LAK on r²SCAN geometries gives the 24 Zn atoms in low-density non-crystalline InGaZnO4 (mass density 4.75 g/cm³) (defect-free, quenched sample 5) (remark: such values missed their lab check; a learned potential made the glass) an average absolute nuclear quadrupole coupling constant C_Q of ⁶⁷Zn across all sites of 24.4 MHz and a mean absolute value of C_Q (e²qQ/h) for ⁶⁷Zn in the 23 ZnO4 polyhedra of 23.3 MHz.